Simulation summary

When an Ag atom occupying an Al lattice site (AgAl) in Al3GaP4 (P-43m, No. 215) (ordered alloy) is calculated with DD-RSH-CAM, the closest silver–phosphorus distance, charge state -2 is 2.47 Å and the magnitude of the Ag displacement from its lattice site for defect charge -2 is 0.01 Å.